NbZrSi2O8 (I-4m2), -1.5% biaxial strain in the (110) plane by DFT (PBEsol) → total energy per atom referenced to zero strain 4.860 meV/atom, mean in-plane normal stress in the tension-positive convention -4.703 GPa
Li2NbBiO6 (R3, No. 146) by DFT (PBEsol) → GH 28.84 GPa, Hill-averaged Young's modulus 76.09 GPa, elastic constant C11 162.9 GPa, elastic constant C12 83.23 GPa, elastic constant C13 19.18 GPa
ordered GaSe0.5S0.5 (P-6m2, No. 187) by HSE06@PBE → calculated direct band gap 1.874 eV
nickel monoaluminide (R-3m, No. 166), started as CuPt type by MEAM (force field) → elastic constant C44 119.3 GPa, VRH Poisson's ratio 0.303, polycrystalline longitudinal elastic wave velocity vl 6.302 km/s, aggregate shear-wave velocity VS 3.353 km/s, θD from the mean sound velocity 476.2 K [experimental value: NiAl (CsCl type (B2), Pm-3m): Poisson's ratio = 0.31]